Q: What does r2SCAN meta-GGA give for orthorhombic Zr3MgO (space group Cmcm, no. 63)?
A: The bulk modulus is 109 GPa.